compound; case; method; remark; ε(+1/0) − E_VBM, 4H-SiC [eV]; thermodynamic charge-transition level ε(+1/0) below the conduction-band minimum of 4H-SiC [eV]; (+1/0) charge transition level above the a-SiO2 VBM [eV]; separation between the amorphous SiO2 conduction-band edge and the +1/0 trap level, EC − Et [eV]
V_Si near the nitrided SiO2/4H-SiC interface on the polar faces; 3.8 Å into the 4H-SiC from interface 2, the C face, (000-1), of 4H-SiC against nitrided SiO2, at a site bonded to 4 C; HSE06 hybrid DFT; "one site in one model; a metastable level; the defect moves or rebonds away from this site; its rebonding leaves an atom further out short of a bond; this method missed its lab check"; 2.19; 0.94; 4.51; 2.96